DFT results

We ran PBEsol ΔSCF on r2SCAN+rVV10 geometries on a C atom (bonded to 3 H and Si; C-Si 1.84 Å) of intact adsorbed SiMe3(OEt) on dried amorphous SiO$_2$ substrate with exposed, strained silicon sites and 1.4 × 10¹⁴ free OH groups per cm² (adsorption density 0.69 nm⁻²) (remark: its lab check passed, but had no case like this; one small patch, and a learned potential made the glass; the surface is metastable, as it has a lower form) and found that its core-level C 1s binding energy (from the vacuum level of the adsorbate-free surface, calibrated to one measured line) is 289.92 eV.